First-principles data

Task: estimate the HSE result for Zr₆RuS (P-1).
Answer: computed band gap 0.0 eV

Task: estimate the HSE result for the (100) surface of CaPdAuGa2 (P4/nmm) (6.3 Å film) (remark: doubtful).
Answer: density of states within about 0.2 eV of the Fermi level 0.335 states/eV per atom

Task: estimate the r2SCAN-L result for Pt₂B (Fddd).
Answer: density of states within about 0.4 eV of the Fermi level 0.295 states/eV per atom

Task: estimate the HSE06+D3(BJ) result for a neutral vacant I site (Va_I) (next to 1 Bi, 8 I, 4 O and 4 Y) in YBiO₂I₂ (P4mm) (calculated in a cell of 24 atoms) (remark: doubtful).
Answer: net spin moment of the cell 0.000 μB and largest spin moment on one atom 0.000 μB

Task: estimate the GGA-PBEsol result for the (101) VWSi₄ surface (P4/mmm) (thickness t = 8.8 Å).
Answer: density of states within about 0.2 eV of the Fermi level 0.615 states/eV per atom

Q: What does GGA-PBEsol give for Sc substituting for Ti in TiS (P-6m2) (1 in 18)?
A: The substitution energy is -0.2 eV.

Task: estimate the WC result for LaLuO₃ (P6₃/mmc).
Answer: mean electron mass 0.43 m_e

Task: estimate the HSE result for the (110) CoNi₄ surface (I4/m) (thickness t = 7.8 Å).
Answer: net moment 1.1 μB/atom